amorphous InGaZnO4 of low density (5.24 g/cm³), O atom (neighbours Zn at 1.88 Å (which has 3 O), Zn at 2.00 Å (4 O), Zn at 2.03 Å (4 O), Zn at 2.06 Å (5 O)), defect-free, quenched sample 5, 1 eV broadening, energy scale calibrated to ZnO's measured peak by r2SCAN with a full core hole (remark: not checked against measurements; a learned potential made the glass) => O K-edge σ_abs at peak 1 of 4 0.92 Mb, O K-edge XAS peak cross-section (peak 2 of 4) 0.76 Mb, σ_peak (O K-edge XAS, peak 3 of 4) 0.81 Mb, cross section at the 4th of 4 maxima in the O K-edge XANES 0.46 Mb